Si-I, Pt at a substitutional site next to an interstitial F atom, charge 0, spin 1/2, about Cs symmetry, nucleus: F with 2 Si at 1.72 to 1.85 Å, part of the defect, 3.04 Å from the atom with the most spin by hybrid DFT (HSE06) (remark: sensitive to the k-mesh) => Voronoi spin population of the atom 0.003 electrons